{"formula": "yttrium silver zirconium sulfide YAgZrS₄", "sg": "Imma", "case": "bismuth dopant on a sulfur site (next to 1 Ag, 2 Y and 1 Zr), 1 of 16 replaced", "xc": "MS-B86bl", "remark": "doubtful: it includes the strain energy of another functional's geometry", "substitutional energy [eV]": 3.77}
{"formula": "Ti-Ag-Cu compound Ti₃AgCu₄", "sg": "Pmm2", "case": "neutral silver vacancy, 32-atom cell, μ_i = μ_i(pure element)", "xc": "HSE06", "remark": "doubtful: it includes the strain energy of another functional's geometry", "energy of formation [eV]": 0.93}
{"formula": "yttrium aluminum oxide Y₆Al₂O", "sg": "Fm3̄m", "case": "(1 1 1) face, d_slab = 16.4 Å", "xc": "HSE06", "WF [eV]": 3.56}
{"formula": "Bi2Sb4Se3Te6", "sg": "P3m1", "case": "Mg substituting for Bi (next to 6 Te), 1 in 6", "xc": "r²SCAN+rVV10", "substitutional energy [eV]": -1.02}
{"formula": "Ni-Au-In compound Ni₂AuIn₂", "sg": "P4/mbm", "xc": "r²SCAN+rVV10", "calculated energy gap [eV]": 0.00}
{"formula": "Sr-Ca-Au compound Sr₂CaAu", "sg": "Cmcm", "case": "sodium dopant on a calcium site, 1 of 6 replaced", "xc": "PBEsol", "substitutional energy [eV]": 0.36}
{"formula": "RbKSb₂S₄", "sg": "C2", "case": "tin dopant on an antimony site (site 2 of 2), 1 of 8 replaced", "xc": "PBEsol", "calculated largest energy gap near the Fermi level [eV]": 0.944, "calculated HOMO-LUMO energy gap ΔE_HL [eV]": 0.259}
{"formula": "hafnium zirconium titanium silicide HfZrTi₂Si₈", "sg": "Pmm2", "case": "neutral zirconium antisite on the hafnium site, 48-atom cell, μ_i = μ_i(pure element)", "xc": "PBEsol", "energy of formation [eV]": -0.27}
{"formula": "Mg₂SeS₅", "sg": "C2/c", "xc": "HSE06", "average DOS within approximately ±0.4 eV of the Fermi level [states/eV per atom]": 0.228}
{"formula": "Ba6Pt2Au", "sg": "P-31m", "case": "Sr substituting for Ba, 1 in 18", "xc": "r2SCAN", "unit-cell edge length a [angstrom]": 8.014, "cell length c [angstrom]": 7.641, "average distance from the dopant site to its 3 nearest neighbors [angstrom]": 3.103, "change in average atomic volume [%]": -0.924}
{"formula": "scandium sesquitelluride(112̄0) surface", "sg": "R3̄", "case": "d_slab = 3.5 Å", "xc": "EV93", "ionization potential (IP) [eV]": 4.73}
{"formula": "Ba-In-Bi compound Ba₂In₃Bi₂", "sg": "C2/m", "case": "(1 0 0) face, d_slab = 17.3 Å", "xc": "r2SCAN", "average DOS within approximately ±0.2 eV of the Fermi level [states/eV per atom]": 0.454}
{"formula": "cubic dimagnesium germanide(1 1 0) surface", "case": "d_slab = 9.0 Å", "xc": "LDA", "ionization potential (IP) [eV]": 3.98}
{"formula": "Ge₂Si₅C₅Sn₂", "sg": "R3m", "case": "indium dopant on a germanium site (site 2 of 2), 1 of 6 replaced", "xc": "HSE06", "average DOS within approximately ±0.4 eV of the Fermi level [states/eV per atom]": 0.132}
{"formula": "Zr₆GeBi₂(101̄0) surface", "sg": "P6̄2m", "case": "d_slab = 19.8 Å", "xc": "PBEsol", "WF [eV]": 3.80}
{"formula": "Rh3In4", "sg": "R-3m", "case": "(0001) surface, 21.7 Å film", "xc": "PBEsol", "surface energy per unit area [J/m^2]": 1.12}